Calculated properties

gas-phase dissociative electron attachment e⁻ + Hf(allyl)(NMe2)3 → Hf(NMe2)3⁻ + allyl by ωB97M-V//ωB97X-D3(BJ) (remark: not checked against measurements) -> thermochemical onset at 0 K 2.96 eV